At the r2SCAN level, Mg3ZnO4 (P4/mmm) shows an average vibrational frequency of the magnesium atoms of 343 cm-1, an average vibrational frequency of the zinc atoms of 186 cm-1 and an average vibrational frequency of the oxygen atoms of 430 cm-1.

According to r2SCAN, LaCuOS (P4/nmm) has an rms thermal displacement of S atoms parallel to c at 298 K of 0.097 Å and an rms displacement of S perpendicular to c at 298 K of 0.096 Å.

At the r2SCAN level, NaErO2 (C2/c) shows an isochoric specific heat capacity (298 K) of 0.377 J/(g K).

At the r2SCAN with spin–orbit coupling level, electron carriers in C2H10Li2N2O8S2 (C2/c) shows a S at carrier concentration 1e+18 cm⁻³ and T = 900 K of -643 μV/K, a S at carrier concentration 1e+19 cm⁻³ and T = 900 K of -445 μV/K, a S at carrier concentration 1e+20 cm⁻³ and T = 900 K of -250 μV/K and a S at carrier concentration 1e+21 cm⁻³ and T = 900 K of -81 μV/K.

At the r2SCAN level, paraelectric BaAl2O4 shows a Frohlich constant for electrons of 3.69, a stabilisation energy of the electron polaron of 156 meV, an e⁻ polaron eff. mass of 1.1 m_0 and a mean longitudinal optical phonon energy of 40 meV.

At the r2SCAN+rVV10 level, AgCuIn2Se4 (I-42m) shows an atomic volume of 25.8 Å³ per atom.

At the r2SCAN level, Sc3Ni20B6 (Fm-3m) (remark: without LO-TO splitting) shows a highest phonon wavenumber at q = 0 (without LO–TO splitting) of 537 cm-1.

According to r2SCAN, AgHg2PO4 (Pbam) has a root mean square displacement (RMSD) of Ag along the crystallographic a axis at 298 K of 0.166 Å, a root mean square displacement (RMSD) of Ag along the crystallographic b axis at 298 K of 0.109 Å, an rms thermal displacement of Ag atoms parallel to c at 298 K of 0.113 Å, a root mean square displacement (RMSD) of Hg along the crystallographic a axis at 298 K of 0.135 Å, a root mean square displacement (RMSD) of Hg along the crystallographic b axis at 298 K of 0.148 Å and an rms thermal displacement of Hg atoms parallel to c at 298 K of 0.082 Å.